Y3Sc4N7 in C2/m, C2/m order with 52% unlike pairs | r2SCAN | E_rel (reference: C2/m ordering, 48% unlike pairs) 9.010 meV/atom